DFT results

baddeleyite-type HfO₂, interstitial Cu atom, net magnetization 1 μB (q = 0), 0 μB (q = -1) by HISS (remark: one charge is never the lowest (negative U)) => configuration coordinate displacement ΔQ for the 0/-1 transition 2.60 amu^½ Å, maximum atomic displacement between charge states 0 and -1 0.14 Å
Si, C–As defect pair (Cᵢ–As_Si), net spin moment: 0 μB for charge +1, 1 μB for charge 0, metastable defect configuration for charge 0 by r2SCAN meta-GGA => configuration coordinate displacement ΔQ for the +1/0 transition 1.46 amu^½ Å, maximum atomic displacement between charge states +1 and 0 0.24 Å